rock-salt MgO, Na$_{\mathrm{Mg}}$–Ti$_{\mathrm{Mg}}$ pair, global-minimum configuration found for each charge state by DFT (r2SCAN) (remark: the supercell may bias an open shell's anisotropy; not checked against measurements) -> min. slope of formation energy vs. (001) biaxial tensile strain across orientational variants of the defect, q = -1, E$_F$ = VBM -141 meV/%, maximum dE_f/dε over defect orientations for biaxial tensile strain in the (001) plane, q = -1, E$_F$ at the VBM -101 meV/%, strain derivative of the defect formation energy for uniaxial stress along [110] (tensile strain positive), charge state -1, E$_F$ at the VBM, minimum over defect orientations -67 meV/%, strain coefficient of the formation energy (tension positive) for uniaxial loading along [110] with free lateral relaxation, most positive over orientations, charge -1, Fermi level at E$_V$ -46 meV/%
Mg/V co-substituted wurtzite AlN with cation-site fractions of 8.33% Mg and 4.17% V, 0 GPa, one Al$_{42}$Mg$_4$V$_2$N$_{48}$ quasirandom supercell, spatially uniform +P to −P switching through P6_3/mmc by DFT (LDA) (remark: the same calculation in r2SCAN+rVV10 missed its lab check; real films switch at far lower fields) -> intrinsic coercive field from the maximum slope of the switching path, forward 21.9 MV/cm, intrinsic coercive field for backward switching, from the steepest slope of the energy path 22.2 MV/cm
aminated monoclinic HfO2(001), with 3.8 bridging NH2 and 3.8 bridging OH per nm², band of the antisymmetric C-H stretch of CH3 bonded to Si (6 modes per cell) at the reacting site after the step N-H* + SiMe3(NMe2) → N-SiMe3* + HNMe2, 1.1 nm² cell by r2SCAN+rVV10 (remark: not checked against measurements; the product may have lower forms) -> per-cell infrared absorption intensity for light polarized normal to the surface 32 km/mol
H_i near the interface of In$_{0.5}$Ga$_{0.5}$As grown pseudomorphically on InP(001), depth 8.9 Å in In$_{0.5}$Ga$_{0.5}$As from interface 1, As-bonded (1) at charge +1, Ga-bonded (1) at charge -1 by hybrid DFT (HSE06) (remark: one site in one model) -> total spin magnetization in charge state +1 0.00 Bohr magnetons, H–As bond length, the shortest bond of the H atom, in charge state +1 1.531 Å, IAO atomic charge of H for the defect in charge state +1 -0.04 e
H* on Si-terminated MnP-type RhSi(011), axes b < a < c, pre-covered by 8.2 I/nm², cell cross-section 1.58 nm^2 by RPBE//rev-vdW-DF2 (remark: the same calculation in rev-vdW-DF2 missed its lab check on clean surfaces) -> H$_2$(g)-referenced formation energy -0.02 eV, adsorption energy penalty vs. the clean surface (positive = weaker binding) 0.20 eV
F-43m GaP containing 3.9×10²⁰ cm⁻³ of S_P defects (1.56% of P sites), periodically doped with neutral impurities, r2SCAN cell parameters from before doping, excluding SOC by LAK on r2SCAN geometries (remark: not checked against measurements) -> conduction valley offset ΔE$_L$ from the band edge (undoped host) 0.229 eV, Δ(E$_L$ − E$_c$) of the L conduction valley on doping 0.014 eV, Γ-valley energy relative to the conduction band minimum in the undoped host 0.660 eV, change with doping in the energy of the zone-centre valley relative to the conduction band edge 0.067 eV
the transition state of the gas-phase ligand exchange GeH2Cl2 + SiH4 → GeH3Cl + SiH3Cl, singlet path by ωB97X-D3(BJ) -> magnitude of the imaginary vibrational frequency 215 cm^-1, r(Ge–Si) for the extra bond linking the two reactants 2.92 Å, bond order (Mayer) of the additional Ge···Si bonding interaction between the reactants 0.21, sum of Hirshfeld charges on the atoms of the first reactant -0.11 e
cubic Y$_2$O$_3$ (No. 206), H$_{\mathrm{i}}$–O$_{\mathrm{i}}$ pair, charge -1, C1 symmetry, local vibrational mode: the 4th highest of 5 by DFT (r2SCAN) (remark: may lie within the host's longitudinal optical band) -> modal KE fraction (O neighbor, 2.44 Å from defect O) 0.43, proportion of the vibrational mode's kinetic energy localised on the oxygen of the defect 0.11, squared amplitude of the normalized mass-weighted eigenvector on an O atom close to the defect 0.07, modal KE fraction (O neighbor, 2.61 Å from defect O) 0.04
amorphous In-Ga mixed oxide with a molar In-to-Ga ratio of 1:5, In atom (bonded to 6 O; 3.43 Å from the defect) at an O vacancy (charge +2; the missing O was bonded to 1 In and 2 Ga; nearest metals Ga at 2.5 Å, In at 2.7 Å, In at 3.4 Å, Ga at 3.6 Å and Ga at 3.7 Å) by HSE06 on r2SCAN geometries (remark: such values missed their lab check, which had only other elements; a learned potential made the glass; includes a lasting rearrangement of the glass) -> C_Q (e²qQ/h) of ¹¹⁵In -158 MHz
β-Si3N4(0001) with 6.0 NH2 and 6.0 NH per nm², band of the skeletal bend at CH bonded to two C (the 3rd highest in wavenumber of 3 such; one mode per cell) at the reacting site after the step N-H* + SiPh(OMe)3 → N-SiPh(OMe)2* + MeOH, 1.5 nm² cell by r2SCAN+rVV10 (remark: the product may have lower forms; less sure, as it couples to atoms that were held) -> fraction of the band's vibrational character from the assigned motion 55 %
amorphous SiO$_2$ bearing 4.1 OH groups per square nanometer, Sb atom (in C2H6NSb; bonded to N, and to 2 O of the surface) of the adsorbed product of the step O-H* + O-Sb(NMe2)2* → (O)2Sb(NMe2)* + HNMe2 (earlier: Sb(NMe2)3 binds at O-H and loses NMe2 as HNMe2), θ = 0.69 nm⁻² by PBEsol ΔSCF on r2SCAN+rVV10 geometries (remark: its lab check passed, but had no case like this; one small patch, and a learned potential made the glass; the surface is metastable, as it has a lower form; its calibration, in a metal, may not carry over; the product may have lower forms; less sure, as electrons probably drifted into a level that the hole pulls down) -> binding energy E$_b$ of the antimony 3d5/2 level with respect to the vacuum level of the surface without adsorbates (calibrated to one measured line) 535.88 eV
hydroxylated m-ZrO$_2$(-111) surface with 4.5 nm⁻² of bridging OH, reaction O-Zr(NMe2)3* → O-ZrH(NMe2)2* + MeN=CH2 (β-hydride elimination; following O-H* + Zr(NMe2)4 → O-Zr(NMe2)3* + HNMe2; the grafted Zr is bonded to two O of the surface), slab area 1.33 nm² per cell by transition-state theory on HSE06-D3(BJ)//r2SCAN+rVV10 (remark: not checked against measurements; the products lie above the transition state) -> log₁₀(k/s⁻¹) for barrier crossing at 100 °C -12.2, log₁₀(k/s⁻¹) for barrier crossing at 200 °C -7.0, log₁₀(k/s⁻¹) for barrier crossing at 300 °C -3.6, log₁₀(k/s⁻¹) for barrier crossing at 400 °C -1.2
gaseous Ni(MeCp), name: (methylcyclopentadienyl)nickel by G0W0@ωB97X-D3(BJ)//ωB97X-D3(BJ) (remark: not checked against measurements) -> electron binding energy of occupied level 19, numbered downward from the highest with degenerate levels taken together 13.4 eV, electron binding energy of occupied level 20, numbered downward from the highest with degenerate levels taken together 14.3 eV, electron binding energy of occupied level 21, numbered downward from the highest with degenerate levels taken together 14.3 eV, electron binding energy of occupied level 22, numbered downward from the highest with degenerate levels taken together 16.3 eV, electron binding energy of occupied level 23, numbered downward from the highest with degenerate levels taken together 17.2 eV, electron binding energy of occupied level 24, numbered downward from the highest with degenerate levels taken together 17.6 eV
amorphous multicomponent oxide with In, Ga and Zn cations in a mole ratio of 4:1:1, random atom, without defects by r2SCAN ΔSCF (remark: not checked against measurements; a learned potential made the glass) -> mean shift in Zn 2p core-electron binding energy (ΔCEBE) across 14 sites, measured from the zinc average in the defect-free film -0.08 eV, lowest Zn 2p core-level shift among 14 sites, relative to the mean Zn 2p binding energy of the defect-free film -0.36 eV, Zn 2p BE shift vs. the defect-free film's Zn mean (highest of 14 sites) 0.29 eV, 1-sigma scatter of the zinc 2p core-electron binding energy shift (ΔCEBE) across 14 sites 0.22 eV, avg. ΔBE(Zn 2p) (8 sites bonded to 4 O, vs. mean Zn BE of the defect-free film) 0.00 eV, avg. ΔBE(Zn 2p) (6 sites bonded to 5 O, vs. mean Zn BE of the defect-free film) -0.18 eV
gaseous AlCl2(StBu), name: (tert-butanethiolato)dichloroaluminium by binary-encounter-Bethe (BEB) theory on G0W0 levels//ωB97X-D3(BJ) (remark: not checked against measurements) -> rate coefficient for ionization by electron impact (Maxwell–Boltzmann distribution, k_BT_e = 2 eV) 5.3e-16 m³/s, rate coefficient for ionization by electron impact (Maxwell–Boltzmann distribution, k_BT_e = 3 eV) 4.7e-15 m³/s, rate coefficient for ionization by electron impact (Maxwell–Boltzmann distribution, k_BT_e = 5 eV) 3.3e-14 m³/s, rate coefficient for ionization by electron impact (Maxwell–Boltzmann distribution, k_BT_e = 10 eV) 1.8e-13 m³/s
diamond cubic Si (Fd-3m), Au on Si's site next to Se on Si's site, charge 0, spin 1/2, about Cs symmetry, nucleus: Si with 4 Si at 2.35 to 2.36 Å, 5.82 Å from the atom with the most spin, mean of 2 alike by r2SCAN on HSE06 geometries (remark: sensitive to the k-mesh; the isotropic part lacks core polarization) -> isotropic part of the ²⁹Si hyperfine tensor -11.8 MHz, silicon-29 dipolar hyperfine coupling constant (A∥ − A$_{iso}$)/2 -2.08 MHz